First-principles data

Crystal & System & Functional & Remark & Initial-state O 1s binding-energy shift (relative to its element's mean in the defect-free film) [eV] & Initial-state O 1s binding-energy shift (relative to the same atom without the defect) [eV] \\
\hline
amorphous InGaZnO4 generated with a cooling rate of 3 K/ps & O atom (neighbours Ga at 1.91 Å (which has 5 O), Ga at 1.92 Å (5 O), Zn at 1.94 Å (4 O); 2.79 Å from the defect) at an O vacancy holding one H (charge +1; as H on metal; the missing O was bonded to 1 Ga and 3 Zn; nearest metals Ga at 1.8 Å, Zn at 1.9 Å, Zn at 2.9 Å, Zn at 3.1 Å and Ga at 3.3 Å) & r2SCAN & not checked against measurements; a learned potential made the glass; includes a lasting rearrangement of the glass; without the cell's charged background, about 0.2 eV higher per unit of positive charge; with the core hole its sign may differ & 0.32 & 0.28 \\